A Ga atom (bonded to 4 O; 3.30 Å from the defect) at an O vacancy holding one H (charge +1; as H on metal; the missing O was bonded to 1 In and 2 Ga; nearest metals Ga at 1.9 Å, In at 2.3 Å, Ga at 2.5 Å, Ga at 2.8 Å and Ga at 3.5 Å) in amorphous In-Ga oxide (In:Ga = 1:2) was studied in r2SCAN (remark: not checked against measurements; a learned potential made the glass; without the cell's charged background, about 0.2 eV higher per unit of positive charge; with the core hole its sign may differ), where its initial-state Ga 1s binding energy relative to the average for gallium in the defect-free film equals -0.21 eV and its defect-induced initial-state shift in the Ga 1s binding energy of the same atom equals 0.05 eV.
Within LAK on r2SCAN geometries, an O atom (bonded to 3 Ga and 1 Zn; to 2 Ga and 1 Zn without the defect; 3.43 Å from the defect) at interstitial H (charge -1; as a hydroxyl; nearest metals Ga at 2.4 Å, Ga at 2.4 Å, Ga at 2.6 Å, Ga at 2.9 Å and Ga at 3.0 Å) in Ga-Zn-O in the amorphous phase (Ga:Zn at. ratio 2:1) (remark: such values missed their lab check; a learned potential made the glass; metals trap two of the electrons; includes a lasting rearrangement of the glass; the sign means little, as η is near 1) is found to have a C_Q(¹⁷O) of -3.13 MHz.
*CH3CH2I → *CH2CH2I + *H on CH2CHCH2*-precovered Rh(111), 3.0 CH2CHCH2* nm⁻² (surface cell area 1.01 nm²) was studied in rev-vdW-DF2, where its r(C···H) of the scissile bond in the transition structure equals 1.55 Å, its transition-state imaginary-mode wavenumber with immobile slab atoms, sign dropped equals 954 cm⁻¹, its Bader charge on the adsorbate in the transition state (net) equals 0.02 e and its ZPE correction to Ea,fwd equals -0.14 eV.
AlN, layered hexagonal, buckling suppressed by constraint, cation-site dopants Ca (16.7%) and Si (16.7%) (0% biaxial strain relative to the wurtzite phase's (0001) plane, one Al32Ca8Si8N48 SQS cell) was studied in r2SCAN+rVV10, where its cell volume divided by the number of cation sites equals 20.68 Å³, its c/a ratio equals 1.484 and its mean in-plane stress (tensile positive) equals -23.1 GPa.